Calculations on the (100) surface of FeB-type TiSi in Pnma (16.1 Å film) with DFT (LDA) (remark: doubtful: it includes the strain energy of another functional's geometry) yield a surface energy of 2.7 J/m2.

Calculations on the (100) surface of BaMgSi in P4/nmm (11.5 Å film) with DFT (r2SCAN) yield a surface energy of 0.9 J/m2.

With DFT (PBE), we obtain for B1 In1 P2(11-20) surface in #160 (thickness t = 3.7 Å) a surface energy of 0.1 J/m2.

Calculations on Cd1 Hg1 Te3 Zn1(100) surface in #44 (thickness t = 6.7 Å) with PET-OMAD-S+D3(BJ) (machine-learned potential) yield a surface energy of 0.5 J/m2.